{"formula": "germanium in the (001) face of silicon at +3.5 percent strain with the arsenic chemical potential set to Δμ = −0.38 eV", "xc": "r²SCAN", "γ_surf [J/m2]": 0.925, "potential for clearing [eV]": -0.894, "averaged surface stress [N/m]": 2.03, "distance to the nearest phase transition [eV]": 0.43}